Compound  Symmetry  Method  Remark  Result
Ba₃Mo₂O₇  No. 139  PBEsol  -  calculated density 6.915 g/cc; mean NN distance 2.189 Å; a 4.022 Å; length of lattice vector c 21.25 Å; Mo-site bond length averaged over the 6 nearest neighbours 2.011 Å
TiSi2-type titanium digermanide  -  PW91  doubtful: it includes the strain energy of another functional's geometry  ΔHf -0.39 eV/atom